Computed values

Compound & Case & Functional & Remark & Shortest interfacial C–B bond, adsorbate C to surface B [angstrom] & Maximum C-C bond length within the adsorbate [angstrom] & Longest Rh-O bond length in the adsorbate [angstrom] & Longest C-O bond length in the adsorbate [angstrom] \\
\hline
Rh(acac)3(ads) on Rh(111) at a precoverage of 23.5 B nm⁻² & 1.57 nm² cell, acac: acetylacetonate & rev-vdW-DF2 & the surface itself rearranges; the layer has a lower arrangement that the search missed; the search may have missed a lower arrangement of the layer & 1.70 & 1.51 & 2.02 & 1.29 \\